Calculated properties

formula, space group, method, result
Ir2 Sr1 Zn3, Cmcm, DFT (r2SCAN), modulus of rigidity 32.3 GPa; E-modulus 87.5 GPa; ν 0.36; crystal density 9.96 g cm⁻³; bulk modulus of elasticity 98.5 GPa; universal elastic anisotropy (AU) 2.6
Ag2 Cl3 Cs1, Immm, r2SCAN+rVV10 shifted to the HSE06 gap, index of refraction along a at a wavelength of 589 nm 1.85; refractive index n along [010] at λ = 589 nm 1.89; refractive index along the c axis at 589 nm 1.89